Simulation summary

compound, symmetry, method, volume [Å³ per atom]
InGa2Al2P5, I-4m2, HSE06, 21.4
Mg2Zn3Se3TeS, Cm, HSE06, 24.8